DFT results

compound	space group	case	theory	surface energy γ [J m⁻²]
Zr₂N (001)	No. 141	thickness t = 9.5 Å	DFT (r2SCAN)	1.82
InIrHf (101̄0)	No. 189	thickness t = 8.8 Å	DFT (r2SCAN)	1.85
MnAgSe₂ (112̄0)	No. 164	thickness t = 3.8 Å	DFT-PBEsol	0.27
CuPd₆Ba₂P (112̄0)	No. 166	thickness t = 10.2 Å	PET-OMat-S (machine-learned potential)	0.79